Simulation summary

rhombohedral BaSr(CO3)2 (R-3c, no. 167)
functional: DD-r2SCANH with spin-orbit coupling
computed band-gap energy: 8.59 eV